Calculations on Nd3AgSiS7 [P6_3, hexagonal] with r²SCAN (remark: signs depend on the cell's orientation) yield a piezoelectric coefficient d14 of 4.2 pC/N, a piezoelectric coefficient d15 of 7.3 pC/N, a piezoelectric coefficient d31 of 4.9 pC/N and a piezoelectric coefficient d33 of -8.5 pC/N.